First-principles data

* Al₂CdAu₅ (space group Immm): r²SCAN cell volume per atom 18.5 Å^3/atom
* Mo₂FeTlO₈ (space group P-3): r2SCAN+U cell volume per atom 16.9 Å^3/atom
* Zr3Ge2 (space group P4/mbm): GGA-PBEsol ρ(300 K) for 8 nm × 8 nm wire 42.0 μΩ·cm
* VB₂O₄ (space group C2/c): r2SCAN+U+rVV10 four-phonon contribution to the total scattering rate of heat-carrying phonons at 300 K (BTE, r2SCAN+U) 2.0 %, Λ50 (r2SCAN+U phonon BTE, 300 K) 88.2 nm, κ_lat with 50 nm grains relative to the single crystal at 300 K from r2SCAN+U with van der Waals corrections 39.7 %
* K2ZnGe2O6 (space group C2221): r²SCAN calculated VBM–CBM gap 3.60 eV
* Pb₃SiO₈ (space group Immm): r²SCAN cell volume per atom 12.4 Å^3/atom
* Ta₂Sr₂O₇(010) surface (space group Cmcm): r²SCAN IP 6.74 eV
* Cu₇Rh (space group Fm-3m): r2SCAN, with independent particles thin-film extinction coefficient (k) at λ = 365 nm 2.55, thin-film refractive index (n) at λ = 365 nm 1.53